Calculated properties

With PBEsol on HSE06 geometries, we obtain for a Si dangling bond (backed by three Si, a centre of the Pb family) (charge 0; spin moment 1 μB; 1.0 Å into the Si from the interface; nearest its centre are Si at 0.0 Å, Si at 2.3 Å and Si at 2.4 Å) in a stack of SiO2 on Si(001) (remark: atoms' shifts narrowly missed their lab check; one small model of the interface) a defect-induced initial-state Si 2p core-level shift for one atom 0.0 Å from the defect center of 0.19 eV, a defect-induced initial-state Si 2p core-level shift for one atom 2.3 Å from the defect center of 0.02 eV, a mean defect-induced chemical shift of the silicon 2p binding energy (initial state, 2 atoms at 2.4 Å from the defect centre) of 0.04 eV, a defect-induced initial-state O 1s core-level shift for one atom 3.3 Å from the defect center of 0.00 eV, a mean defect-induced chemical shift of the oxygen 1s binding energy (initial state, 2 atoms at 3.4 Å from the defect centre) of 0.01 eV and a mean defect-induced chemical shift of the silicon 2p binding energy (initial state, 4 atoms at 3.8 Å from the defect centre) of 0.01 eV.
With DFT (r2SCAN), we obtain for a complex of a P dopant on a Ge site and the O interstitial in zinc-blende SiGe (an ordered alloy, charge -1, C2v symmetry, local vibrational mode: the 4th highest of 8) a fractional contribution of the defect's phosphorus atom to the kinetic energy of the mode of 0.36, a kinetic energy fraction of the mode localized on the larger contributor of the 2 Si neighbors at 2.28 Å from the defect P of 0.18, a fraction of the mode's kinetic energy on a Si atom 2.28 Å from the defect's P atom (smaller fraction of 2 such atoms) of 0.18, a kinetic energy fraction of the mode localized on the larger contributor of the 2 Si neighbors at 1.72 Å from the defect O of 0.06, a fraction of the mode's kinetic energy on a Si atom 1.72 Å from the defect's O atom (smaller fraction of 2 such atoms) of 0.06 and a displacement angle θ relative to ⟨100⟩ (defect P) of 0 deg.
Calculations on GeH4 on a Ge(100)-(2×1) slab whose dimers each hold one OH and one H, with all OH on the same side of the row (intact molecule, surface coverage 0.78 nm^-2) with r²SCAN+rVV10 yield a net Bader charge of the adsorbate of 0.01 e and a vacuum-level change caused by the adsorbate of 0.01 eV.
With r²SCAN with semicore states, we obtain for an In atom (bonded to 6 O at 2.16 to 2.57 Å) in a-In–Ga–Zn–O with cation ratio In:Ga:Zn = 5:1:3 (quenched, defect-free, sample ID 6) (remark: such values missed their lab check, which had only other elements; a learned potential made the glass) a ¹¹⁵In nuclear quadrupole coupling constant (C_Q) of -161 MHz.
Calculations on a Pt dopant on a Mg site in magnesium monoxide (MgO) (space group Fm-3m) (charge +1, spin 1/2, about D4h symmetry, nucleus: Mg with 6 O at 2.07 to 2.15 Å, 3.01 Å from the atom with the most spin, mean of 8 alike) with PBEsol on HSE06 geometries yield a ²⁵Mg NQCC of 2.13 MHz and a Voronoi spin population of the atom of -0.001 electrons.
Calculations on O_i in the interfacial region of GeO2 on Ge(001) (1.2 Å within the Ge at interface 1, 2 Ge bonding partners in the 0 state and 2 Ge in the -2 state, E_F = VBM(Ge), O2 molecule as reference) with DFT (r2SCAN) (remark: one site in one model; its rebonding leaves an atom further out short of a bond; not converged with the cell's size; its depth differs with its charge; not checked against measurements) yield a formation energy, charge state -2 of -0.88 eV.
Calculations on an O atom (bonded to 2 In, 1 Ga and 1 Zn; 3.68 Å from the defect) at interstitial H (charge -1; as a hydroxyl; nearest metals Ga at 2.4 Å, Ga at 2.6 Å, Ga at 2.6 Å, Zn at 2.7 Å and Zn at 2.8 Å) in amorphous In-Ga-Zn oxide (In:Ga:Zn = 1:1:4) with DFT (r2SCAN) (remark: such values missed their lab check; a learned potential made the glass; it may ionize in a larger cell; metals trap two of the electrons, and in HSE06 such forms are almost never as stable as charge +1; includes a lasting rearrangement of the glass) yield a C_Q(¹⁷O) of -1.83 MHz and an electric field gradient asymmetry parameter of 0.85.
With DFT (r2SCAN), we obtain for antipolar o-Hf0.5Zr0.5O2 (Pbca) containing 3.12% Al and 3.12% Sc on a cation basis plus compensating V_O on 1.56% of the O sublattice (fully relaxed, single Hf15Zr15AlScO63 SQS) (remark: not checked against measurements) a minimum pseudocubic lattice parameter of 5.020 Å, an intermediate pseudo-cubic cell parameter of 5.078 Å and a longest pseudocubic lattice constant of 5.232 Å.
With r²SCAN+rVV10//PBE0-D3(BJ), we obtain for the gas-phase reaction CHCCHCCO → CHCCHC + CO (remark: not checked against measurements; a species has a lower, rearranged form) a reaction enthalpy Δ_rH at T = 298 K of 409.9 kJ mol⁻¹.
With RPBE//rev-vdW-DF2, we obtain for CCCH2CH2CO adsorbed on the Ir (100) facet (remark: the same calculation in rev-vdW-DF2 missed its lab check) a reaction energy to form it from the gases CH4, H2O and H2 of 6.00 eV.
Calculations on Na dissolved in Nb4N3 (space group I4/mmm) (element-rich limits at μ_i = μ_i(pure element) or where a vacancy formation energy reaches zero, other compounds neglected) with RPBE on r²SCAN geometries (remark: the same calculation in r2SCAN missed its lab check) yield an equilibrium activation energy Q for diffusion via Nb vacancies in the Nb-rich limit, measured from its lowest-energy site of 4.75 eV and a N-rich equilibrium activation enthalpy of diffusion via V_Nb, with its most stable site as the zero of energy of 3.38 eV.
Calculations on gaseous ZrCp2Cl (name: chlorobis(cyclopentadienyl)zirconium) with G0W0@ωB97X-D3(BJ)//ωB97X-D3(BJ) (remark: not checked against measurements) yield a binding energy of the occupied level numbered 13 from the HOMO, degenerate sets counted once of 18.2 eV, a binding energy of the occupied level numbered 14 from the HOMO, degenerate sets counted once of 22.7 eV, a binding energy of the occupied level numbered 15 from the HOMO, degenerate sets counted once of 22.9 eV, a binding energy of the occupied level numbered 16 from the HOMO, degenerate sets counted once of 27.0 eV, a binding energy of the occupied level numbered 17 from the HOMO, degenerate sets counted once of 35.4 eV and a binding energy of the occupied level numbered 18 from the HOMO, degenerate sets counted once of 36.1 eV.
With RPBE//rev-vdW-DF2, we obtain for the reaction C6H6* → cyclo[CCHCHCHCHCH]* + H* on Si-terminated Mo5Si3(110) (remark: the reactant is unbound in this method, so this means little) an activation barrier relative to the adsorbed reactant of 0.48 eV.
Calculations on NH2O⁻-mediated Si–N bond breaking in the Si(NH2)3-N(SiH3)2 cluster model of silicon nitride in water (extra explicit waters: 3, etchant: 1 M, mechanism: associative) with PBE0-D3(BJ)/SMD//B3LYP-D4 (remark: this method missed its lab check; the change with temperature is unreliable; ωB97M-V's Si-N barriers are far below those from measured etch rates) yield a decadic logarithm of the Eyring–Polanyi rate per bond in s⁻¹ at 80 °C with etchant at 1 mol dm⁻³ of 2.2.
With harmonic transition-state theory on optB88-vdW//rev-vdW-DF2, we obtain for SiF2CH3* → SiFCH3* + F* on Si-terminated HfSi(210) (b < c < a) (remark: the same calculation in rev-vdW-DF2 missed its lab check on barriers) a log₁₀ of the forward rate constant k_f (s⁻¹) at 200 °C of 10.8, a log₁₀ of the forward rate constant k_f (s⁻¹) at 300 °C of 11.2, a log₁₀ of the forward rate constant k_f (s⁻¹) at 400 °C of 11.5 and a log10 k_b (s⁻¹ per site, unit coverages) at 300 °C of 9.3.
Calculations on the band of the bend of OH bonded to two Hf and Mo (the higher in wavenumber of 2 such; one mode per cell) at the reacting site before the step O-H* + O-MoO2Cl* → (O)2MoO2* + HCl (earlier: MoO2Cl2 binds at O-H and loses Cl as HCl) on OH-terminated monoclinic HfO2(001) (7.6 bridging OH nm⁻²) (1.1 nm² per periodic cell) with rev-vdW-DF2 (remark: such values missed their lab check in r2SCAN+rVV10) yield a ν̃_harm of 776 1/cm.
With DFT (r2SCAN), we obtain for an O atom (bonded to 3 In and 1 Zn; 3.76 Å from the defect) at an O vacancy (charge +2; the missing O was bonded to 1 In, 1 Ga and 1 Zn; nearest metals In at 2.2 Å, Ga at 2.3 Å, Zn at 2.4 Å, Zn at 3.2 Å and Zn at 3.3 Å) in a-In–Ga–Zn–O with cation ratio In:Ga:Zn = 1:1:2 (remark: not checked against measurements; a learned potential made the glass; without the cell's charged background, about 0.2 eV higher per unit of positive charge; with the core hole its sign may differ) an initial-state O 1s core-level binding energy shift relative to the O average in the defect-free film of 0.20 eV and an initial-state O 1s core-level binding energy shift relative to the same atom in the defect-free structure of 0.40 eV.
With PBEsol ΔSCF on r²SCAN geometries, we obtain for a complex of an As dopant on a Ge site and a Si dopant on a Ge site in rutile germanium(IV) oxide (space group P42/mnm) (charge -1, atom: Si with 6 O at 1.74 to 1.87 Å, part of the defect) (remark: such values missed their lab check; the frozen core may make Si's shifts 10 to 20% too large) a Si 2p core-level binding energy shift relative to substitutional Si on the Ge site in charge state 0 of -0.55 eV.
Calculations on Zn(C2H5)2 adsorbed on Mo(110) with a precoverage of 2.9 (CH3)3CN nm⁻² (slab cell with a surface area of 1.75 nm²) with RPBE//rev-vdW-DF2 (remark: the same calculation in rev-vdW-DF2 missed its lab check on clean surfaces; an adsorbed state may be short-lived; only a state on top of the layer, and a chemisorbed one may have been missed; it may split as it lands) yield an E_ads (negative if bound) of 0.26 eV.
Calculations on a Zr atom (bonded to 7 O at 1.98 to 2.39 Å; 2.9 Å from the defect's centre; 0.9 Å into the amorphous ZrO2 from the interface) at an O vacancy (charge +1; spin moment 1 μB; 2.8 Å into the amorphous ZrO2 from the interface) in a stack of a-ZrO2/a-SiO2 stack with HSE06 ΔSCF (remark: atoms' shifts narrowly missed their lab check; one small model of the interface; the mean of any spin-split line; includes a wider rearrangement of the stack; atoms move off their sites) yield a Zr 3d BE shift (reference: mean peak position inside the amorphous ZrO2, defect absent) of -1.07 eV.
With DFT (r2SCAN), we obtain for B in place of Si at the coincidence heterointerface of tetragonal MoSi2(110) and Si-terminated zinc-blende (3C) SiC(111) (Si replaced by a solute atom 0.8 Å from the interface, coverage one solute per 0.71 nm², 4 and 9 surface cells matched, relative rotation 0.1°, SiC strained -2% and -2.3%) (remark: not checked against measurements; an idealized interface, with no sites tried inside the SiC) a segregation energy relative to a substitutional site in bulk MoSi2 (negative = favorable segregation) of 0.09 eV.
With r²SCAN ΔSCF on r²SCAN+rVV10 geometries, we obtain for a surface Ti atom (bonded to 6 O; 1.5 Å below the adsorbate-free surface's top heavy atom; Ti-O 1.83 to 2.18 Å) beside intact adsorbed ZrCl4 on hydroxyl-covered anatase TiO2(001) with a terminal OH density of 4.7 × 10¹⁴ cm⁻² (adsorbed at a surface density of 0.78 × 10¹⁴ per cm²) (remark: its lab check passed, but had no case like this; the real surface's full reconstruction is left out; less sure for a transition metal in a compound) a Ti 2p3/2 BE shift from the substrate line (initial-state part only) of -0.01 eV.
Calculations on an extra Mg atom in amorphous SiOCN with 11% H (charge 0, mean over cells' lowest sites) with PBEsol on r²SCAN geometries (remark: not checked against measurements; the glass is a bond-switching model; the glass settled further in some cells) yield a solution energy relative to bulk Mg of -0.07 eV and a solution energy (atomic Mg reference) of -1.79 eV.
With DFT (r2SCAN), we obtain for an In atom (with a share of the trapped electrons; neighbours O at 2.18, 2.21, 2.24 and 2.31 Å; nearest metal In at 2.81 Å; 2.14 Å from the defect) at an O vacancy holding one H (charge -1; as H on metal; the missing O was bonded to 3 In and 1 Zn; nearest metals In at 1.9 Å, In at 2.1 Å, In at 2.6 Å, Zn at 2.7 Å and In at 2.9 Å) in amorphous In-Zn mixed oxide with a molar In-to-Zn ratio of 2:1 (remark: not checked against measurements; a learned potential made the glass; it may ionize in a larger cell; metals trap two of the electrons, and in HSE06 such forms are almost never as stable as charge +1; without the cell's charged background, about 0.2 eV higher per unit of positive charge; with the core hole its sign may differ) an initial-state In 1s core-level binding energy shift relative to the In average in the defect-free film of 0.48 eV and an initial-state In 1s core-level binding energy shift relative to the same atom in the defect-free structure of 0.12 eV.